First-principles data

r2SCAN meta-GGA run on ilmenite-type calcium metaplumbate (space group R-3) finished: calculated bandgap energy = 1.97 eV
r2SCAN meta-GGA run on Ca2Gd2O5 (space group P-3) finished: calculated bandgap energy = 4.40 eV
HSE06 hybrid DFT run on MoS2-type rhenium dinitride finished: calculated bandgap energy = 0.00 eV
HSEsol run on Cs2AgNbSe4 (space group Fddd) finished: calculated bandgap energy = 2.25 eV
HSE06 hybrid DFT run on molybdenum(IV) oxide (space group P6_3/mmc) finished: calculated bandgap energy = 1.18 eV
HSE06 hybrid DFT run on BeCN2 (space group Pc) finished: calculated bandgap energy = 3.04 eV
r2SCAN meta-GGA run on InW2N5 (space group P2/m) finished: calculated bandgap energy = 1.11 eV
HSE06 hybrid DFT run on gallium antimonate (space group P-42_1m) finished: calculated bandgap energy = 2.96 eV
GW (G₀W₀@r2SCAN) run on Li3Be2(PO4)F4 (space group I-4), start: r²SCAN finished: calculated bandgap energy = 10.89 eV
GW (G₀W₀@HSE06) run on RbNaS2 (space group P-62m) finished: calculated bandgap energy = 3.93 eV
r2SCAN+rVV10 run on BiP2O6F (space group P2_1) finished: calculated bandgap energy = 5.10 eV
r2SCAN meta-GGA run on LaMo3N5 (space group Cmcm) finished: calculated bandgap energy = 0.00 eV